Simulation summary

We ran r2SCAN on Zr5ZnPb3 (P63/mcm) and found that its atomic volume is 22.0 Å³/atom.
We ran r2SCAN on SnB2O4 (Ama2) and found that its atomic volume is 9.7 Å³/atom.
We ran r2SCAN+U on KLaBiSb3O11 (P23) and found that its atomic volume is 13.2 Å³/atom.
We ran HSEsol on Ag6Re2O8TeSe (P21) and found that its atomic volume is 19.9 Å³/atom.
We ran r2SCAN+rVV10 on Ag3InF6 (P-31c) and found that its atomic volume is 14.4 Å³/atom.
When CsY3Hf2O9 (R-3m) is calculated with r2SCAN+rVV10, the atomic volume is 14.5 Å³/atom.
We ran r2SCAN+rVV10 on Rh4In12H (Cmmm) (without spin polarization) and found that its atomic volume is 21.1 Å³/atom.
We ran r2SCAN+rVV10 on PbSn2Te4 (R-3m) and found that its atomic volume is 32.4 Å³/atom.